First-principles data

DD-PBE0 on HSE06 geometries run on Si (silicon), C_i-Sb_Si pair, charge +2, spin 1/2, about Cs symmetry, nucleus: Sb with 4 Si at 2.57 to 2.68 Å, part of the defect, 3.86 Å from the atom with the most spin (remark: the isotropic part lacks core polarization) finished: isotropic part of the ¹²¹Sb hyperfine tensor = -16.4 MHz, ¹²¹Sb dipolar hyperfine coupling T (A∥ = a_iso + 2T) = 0.68 MHz